Simulation summary

## Tl2CeS3 (#12)
r²SCAN+rVV10 results
Ce–S nearest-neighbor distance: 2.71 Å
Tl–S nearest-neighbor distance: 3.03 Å

## Na3Sc3SnO8 (#166)
r2SCAN meta-GGA results
Sn–O nearest-neighbor distance: 2.08 Å
Sc–O nearest-neighbor distance: 2.12 Å
Na–O nearest-neighbor distance: 2.44 Å

## KFeP2S7 (#5)
r2SCAN meta-GGA results
P–S nearest-neighbor distance: 2.01 Å
Fe–S nearest-neighbor distance: 2.43 Å
K–S nearest-neighbor distance: 3.39 Å

## SrNiC (#129)
r²SCAN+rVV10 results
Ni–C nearest-neighbor distance: 1.98 Å
Sr–C nearest-neighbor distance: 2.91 Å

## Bi2S3 (C2/m)
r²SCAN+rVV10 results
Bi–S nearest-neighbor distance: 2.59 Å

## V11Cr (#65)
r2SCAN meta-GGA results
NN V–V separation: 2.56 Å
V–Cr nearest-neighbor distance: 2.57 Å

## Ag6Au2In (C2/c)
r2SCAN meta-GGA results
NN Ag–Ag separation: 2.76 Å
Au–In nearest-neighbor distance: 2.81 Å

## Y2TiNbGe2 (#115)
r2SCAN meta-GGA results
Nb–Ge nearest-neighbor distance: 2.76 Å
Ti–Ge nearest-neighbor distance: 2.76 Å
Y–Ge nearest-neighbor distance: 2.96 Å

## RbCaNpCl6 (#163)
r²SCAN+rVV10 results
Ca–Cl nearest-neighbor distance: 2.73 Å
Np–Cl nearest-neighbor distance: 2.75 Å
Rb–Cl nearest-neighbor distance: 3.25 Å

## Sr4Pt3P (#25)
r2SCAN meta-GGA results
Pt–P nearest-neighbor distance: 2.40 Å
NN Pt–Pt separation: 2.76 Å
Sr–Pt nearest-neighbor distance: 3.00 Å
Sr–P nearest-neighbor distance: 3.03 Å

## ScTi2Co2 (#127)
r2SCAN meta-GGA results
Ti–Co nearest-neighbor distance: 2.55 Å
Sc–Co nearest-neighbor distance: 2.77 Å

## Sr2Cu5Zn5 (#47)
r2SCAN meta-GGA results
Cu–Zn nearest-neighbor distance: 2.53 Å
NN Zn–Zn separation: 2.60 Å
Sr–Zn nearest-neighbor distance: 3.05 Å

## LaAg2Zn (#63)
r2SCAN meta-GGA results
Ag–Zn nearest-neighbor distance: 2.62 Å
La–Zn nearest-neighbor distance: 3.28 Å

## YMgAg4Al2 (#166)
r2SCAN meta-GGA results
Mg–Ag nearest-neighbor distance: 2.65 Å
Ag–Al nearest-neighbor distance: 2.70 Å
Y–Ag nearest-neighbor distance: 3.03 Å

## ZnAl2Se4 (#6)
r²SCAN+rVV10 results
Al–Se nearest-neighbor distance: 2.30 Å
Zn–Se nearest-neighbor distance: 2.43 Å

## SrSnF6 (#148)
r2SCAN meta-GGA results
Sn–F nearest-neighbor distance: 1.97 Å
Sr–F nearest-neighbor distance: 2.41 Å

## Mg3Co2Ga3 (#62)
r2SCAN meta-GGA results
Co–Ga nearest-neighbor distance: 2.30 Å
Mg–Ga nearest-neighbor distance: 2.79 Å

## MgZrIrPd (#216)
r2SCAN meta-GGA results
Mg–Ir nearest-neighbor distance: 2.79 Å
Mg–Pd nearest-neighbor distance: 2.79 Å
Zr–Ir nearest-neighbor distance: 2.79 Å

## Sc2Cu3Ga (#69)
r2SCAN meta-GGA results
Cu–Ga nearest-neighbor distance: 2.43 Å
NN Cu–Cu separation: 2.44 Å
Sc–Cu nearest-neighbor distance: 2.87 Å

## Y3PdAu2 (#123)
r2SCAN meta-GGA results
Y–Pd nearest-neighbor distance: 3.05 Å
Y–Au nearest-neighbor distance: 3.09 Å

## CsBa2NpO5 (Immm)
r2SCAN meta-GGA results
Np–O nearest-neighbor distance: 2.12 Å
Ba–O nearest-neighbor distance: 2.61 Å
Cs–O nearest-neighbor distance: 3.34 Å

## Ni5Si (#38)
r2SCAN meta-GGA results
Ni–Si nearest-neighbor distance: 2.40 Å
NN Ni–Ni separation: 2.41 Å

## Sb2Br9 (P-3m1)
r²SCAN+rVV10 results
Sb–Br nearest-neighbor distance: 2.50 Å

## Ca2ZrPt7P3 (#119)
r2SCAN meta-GGA results
Pt–P nearest-neighbor distance: 2.29 Å
NN Pt–Pt separation: 2.85 Å
Zr–Pt nearest-neighbor distance: 2.85 Å
Ca–P nearest-neighbor distance: 3.02 Å

## Na2PbSnF6 (#146)
r2SCAN meta-GGA results
Sn–F nearest-neighbor distance: 2.14 Å
Na–F nearest-neighbor distance: 2.22 Å
Pb–F nearest-neighbor distance: 2.29 Å

## MgNb4Ir5 (#123)
r2SCAN meta-GGA results
Nb–Ir nearest-neighbor distance: 2.71 Å
Mg–Ir nearest-neighbor distance: 2.73 Å

## HfZr5In4 (P4/mmm)
r2SCAN meta-GGA results
Zr–In nearest-neighbor distance: 3.14 Å
NN Hf–Hf separation: 3.15 Å
NN Zr–Zr separation: 3.15 Å

## Bi2CuRhO6 (#14)
r2SCAN meta-GGA results
Cu–O nearest-neighbor distance: 1.95 Å
Rh–O nearest-neighbor distance: 1.99 Å
Bi–O nearest-neighbor distance: 2.27 Å

## YFeGa4 (P21/m)
r2SCAN meta-GGA results
Fe–Ga nearest-neighbor distance: 2.36 Å
NN Ga–Ga separation: 2.54 Å
Y–Ga nearest-neighbor distance: 2.96 Å

## KInMo2O8 (#62)
r2SCAN meta-GGA results
Mo–O nearest-neighbor distance: 1.71 Å
In–O nearest-neighbor distance: 2.12 Å
K–O nearest-neighbor distance: 2.66 Å

## BaHfZn4 (#191)
r2SCAN meta-GGA results
NN Zn–Zn separation: 2.52 Å
Hf–Zn nearest-neighbor distance: 2.88 Å
Ba–Zn nearest-neighbor distance: 3.61 Å

## CoMnAlO4 (P4122)
r²SCAN+U results
Al–O nearest-neighbor distance: 1.91 Å
Co–O nearest-neighbor distance: 1.94 Å
Mn–O nearest-neighbor distance: 2.00 Å